LC-ωPBE-D3(BJ)/SMD//B3LYP-D4 predicts that neutral Si–O bond hydrolysis in Si(OH)3–OSiH3 (SiO2 cluster model) in water (3 additional explicit water molecules, pure water, associative mechanism) (remark: this method missed its lab check) has a Gibbs energy change ΔG for forming the prereaction complex from the separated reactants at 25 °C of 11.5 kJ/mol, a relative free energy ΔG of the adduct IM1 at 25 °C (separated reactants taken as zero) of 57.2 kJ/mol, a Gibbs free energy of the second intermediate (adduct) relative to the separated reactants at 25 °C of 84.4 kJ/mol, a relative Gibbs energy of intermediate 3 (adduct, 25 °C, separated reactants = 0) of 75.4 kJ/mol, a ΔG(TS4) vs. separated reactants (Si–O cleavage, 25 °C) of 79.7 kJ/mol and a ΔG of the product complex vs. separated reactants (25 °C) of 25.7 kJ/mol. PBE0-D3(BJ) predicts that the gas-phase reaction Al(CH3CH(CH2)CH3)2(Me-amd) → Al(CH3CH(CH2)CH3)(Me-amd) + CH3CH(CH2)CH3 (Me-amd: N,N'-dimethylacetamidinate) (remark: not checked against measurements) has an enthalpy change for the reaction at 298 K of 323.9 kJ/mol and a ΔS_reaction (T = 298 K, P = 1 bar) of 206 J/(mol K).